Q: What does r2SCAN on r2SCAN+rVV10 geometries give for a surface Si atom (bonded to 3 Si, and to O of the adsorbate; 0.5 Å below the adsorbate-free surface's top heavy atom; one of 2 alike) beside intact adsorbed Ti(OMe)4 on adsorbate-free Si(100) with buckled Si-Si dimers in a p(2×2) arrangement (θ = 0.85 nm⁻²)?
A: The ground-state QTAIM charge of Si is 0.38 e and the Q_Bader of Si (final state, incl. core-hole charge) is -0.45 e.

Q: What does PBEsol give for Be5Zr (P6/mmm, No. 191) (crystal structure from r2SCAN)?
A: The G/A (ballistic) across (0001) is 0.364 ×10¹⁵ S/m², the G/A (ballistic) across (10-10) is 0.374 ×10¹⁵ S/m², the G/A (ballistic) across (11-20) is 0.373 ×10¹⁵ S/m² and the G/A (ballistic) across (10-11) is 0.380 ×10¹⁵ S/m².